Computed values

The point defect Sb_Ga in InGaZnO4 [P2/m, no. 10] (row-ordered Ga/Zn, charge state +1, S = 1/2, approximate Cs symmetry) was studied in r²SCAN on HSE06 geometries (remark: this charge is never the stable one), where its net spin on all the Ga atoms equals 0.04 electrons, its net spin on all the In atoms equals 0.02 electrons, its net spin on all the O atoms equals 0.62 electrons, its net spin on all the Sb atoms equals 0.28 electrons and its net spin on all the Zn atoms equals 0.04 electrons.

La3Pt2 [R-3, no. 148] (crystal structure from r2SCAN) was studied in HSE06, where its product ρλ of resistivity and mean free path (constant mean free path, along a) equals 29.6 ×10⁻¹⁶ Ω m², its product ρλ of resistivity and mean free path (constant mean free path, along c) equals 27.5 ×10⁻¹⁶ Ω m² and its product ρλ of resistivity and mean free path (constant mean free path, from the conductivity's mean over directions) equals 28.8 ×10⁻¹⁶ Ω m².

Within DLPNO-CCSD(T)/CBS//B3LYP-D4 plus ωB97M-V/SMD solvation with no outer waters, the addition of one C2H2N3⁻ ligand to [Ag(H2O)5]⁺ in water to form neutral [Ag(C2H2N3)(H2O)] with loss of 4 H2O (ligand, in any protonation state: 1,2,4-triazole) (remark: the same calculation in ωB97M-V/SMD missed its lab check; the method's mean absolute error on like measurements is 9.5 log units; a structure keeps a stray imaginary mode) is found to have a log10 of the binding constant at 25 °C of 14.2.

Within r²SCAN+rVV10 with spin–orbit coupling, a vacancy of Cl in free-standing monolayer BiOCl (remark: one charge is never the lowest in HSE06 (negative U); such values missed their lab check) is found to have a transition level above valence band (+1/0) of 2.83 eV, a transition level below conduction band (+1/0) of 0.02 eV, a transition level relative to the vacuum level (+1/0) of -4.91 eV, a transition level above valence band (0/-1) of 2.52 eV, a transition level below conduction band (0/-1) of 0.32 eV and a transition level relative to the vacuum level (0/-1) of -5.21 eV.

Within HSE06 ΔSCF on r²SCAN+rVV10 geometries, an O atom (bonded to C and Hf, and to Hf of the surface; one of 2 alike) of intact adsorbed Hf(OMe)4 on hydroxyl-covered monoclinic HfO2(-111) with OH densities of 2.3 nm⁻² (terminal) and 2.3 nm⁻² (bridging) (at a coverage of 0.76/nm²) (remark: not checked against measurements; a bond of the surface opens) is found to have a core-level O 1s binding-energy shift (relative to O bonded to C and Hf in gaseous Hf(OMe)4) of -0.38 eV.

the conversion of adsorbed Ti(NH3)Cl to adsorbed Ti(HCl)(NH2) on the N/Ti-terminated TiN(100) surface was studied in rev-vdW-DF2 (remark: this method missed its lab check), where its activation barrier from the adsorbed reactant equals 1.85 eV.

Within PBEsol ΔSCF on r²SCAN+rVV10 geometries, a C atom (in C4H12NSi; bonded to 3 H and C; one of 2 alike) of the adsorbed product of the step O-H* + SiH2(NEt2)2 → O-SiH2(NEt2)* + HNEt2 on a-SiO2 functionalized with OH at 4.1 groups/nm² (at a coverage of 0.69/nm²) (remark: not checked against measurements; one small patch, and a learned potential made the glass; the surface is metastable, as it has a lower form; the product may have lower forms) is found to have a core-level C 1s binding-energy shift (relative to C bonded to 3 H and C in gaseous SiH2(NEt2)2) of -0.10 eV.

Within ωB97M-V//ωB97X-D3(BJ), H atom loss from gas-phase Si2H3⁻ to give SiHSiH⁻ (parent molecule: disilenyl radical) (remark: not checked against measurements) is found to have a dissociation energy at 0 K of 3.37 eV.